- WMoSi4 in Cmmm, +1.5% biaxial strain in the (100) plane: PET-OMAD-S (machine-learned potential) (remark: without LO-TO splitting) top optical phonon 398 cm⁻¹
- BaMgMoWO8 in I-4, #82: PET-OMAD-S (machine-learned potential) (remark: without LO-TO splitting) top optical phonon 879 cm⁻¹
- B2 RuAl in Pm-3m, #221, under biaxial strain of -2% in the (001) plane: MACE-MPA-0 (machine-learned potential) (remark: without LO-TO splitting) top optical phonon 313 cm⁻¹
- Sc2Ba2CuO6 in I4/mmm, #139: MACE-MPA-0 (machine-learned potential) (remark: without LO-TO splitting) top optical phonon 706 cm⁻¹